When AsBeMg₂N (P4/mmm) is calculated with r2SCAN, the average volume per atom is 13.1 A^3/atom. We ran r2SCAN on H₄IrRa₂ (I4/mmm) and found that its line resistivity at 8 nm linewidth and 300 K (square cross-section, r2SCAN) is 39.4 micro-ohm cm. We ran r2SCAN+rVV10 on HgO₂Pb (Pnma) and found that its net magnetization is 0.00 μB/atom. When Ca₂Cu₂K₃ (P6̄m2) is calculated with r2SCAN, the electron-phonon resistivity at 300 K is 6.7 micro-ohm cm. We ran r2SCAN on InTaS2 (P63/mmc) and found that its average volume per atom is 21.0 A^3/atom. We ran r2SCAN+rVV10 on As₃CsMn₄ (P4/mmm) and found that its electron DOS mass is 2.10 m0, its effective electron mass mn* in the direction of lowest mass is 1.10 m0, its electron effective mass in the heaviest direction is 2.22 m0, its energy of the next band above the CBM at the same k-point, relative to the CBM is 0.81 eV, its valence-band DOS effective mass is 2.67 m0 and its minimum eigenvalue of the hole effective-mass tensor is 0.60 m0. We ran r2SCAN+U on Mo₃O₈Zn₂ (P6₃mc) and found that its mass density is 6.35 g/cm3 and its energy relative to the most stable decomposition products is 94 meV/atom. We ran r2SCAN+rVV10 on Cs₂PtTe (P3̄m1) and found that its average volume per atom is 41.1 A^3/atom. When AlI₅Sb (C2) is calculated with r2SCAN+rVV10, the average volume per atom is 43.5 A^3/atom. We ran r2SCAN on Na2BaSrH6 (R3) and found that its average volume per atom is 15.7 A^3/atom. We ran PBEsol on Ba₃N₃Rh (Cmcm) and found that its formation energy is -0.50 eV atom⁻¹. We ran r2SCAN+rVV10 on LaLuN₂ (R3̄m) (remark: without LO-TO splitting) and found that its highest optical phonon frequency at Γ is 540 cm-1.